When a complex of a barium atom occupying a hafnium lattice site and a tungsten atom occupying a hafnium lattice site in monoclinic hafnia (#14) (charge -2, spin 1, about C1 symmetry, nucleus: O with 2 Hf at 2.05 to 2.07 Å and 1 W at 2.08 Å, 2.08 Å from the atom with the most spin) is calculated with r2SCAN on HSE06 geometries, the ¹⁷O NQCC is -3.02 MHz and the spin density integrated over the atom's Voronoi cell is 0.073 electrons.

We ran DFT-HSE06 on a complex of a calcium atom occupying a zirconium lattice site and a chlorine atom occupying an oxygen lattice site in monoclinic zirconium dioxide (charge 0, spin 1/2, on the O site with 3 Zr at a mean 2.09 Å, about C1 symmetry, nucleus: O with 3 Zr at 2.06 to 2.18 Å, 2.44 Å from the atom with the most spin) (remark: this charge is never the stable one; the sign means little, as η is near 1) and found that its ¹⁷O NQCC is -1.43 MHz and its electric field gradient asymmetry parameter is 0.93.

When a bismuth atom occupying an aluminum lattice site in alpha-aluminum oxide (#167) (charge +1, spin 1/2, about C3 symmetry, nucleus: O with 4 Al at 1.83 to 2.00 Å, 4.2 Å from the atom with the most spin, mean of 3 alike) is calculated with PBEsol on HSE06 geometries (remark: the sign means little, as η is near 1), the ¹⁷O NQCC is -1.95 MHz.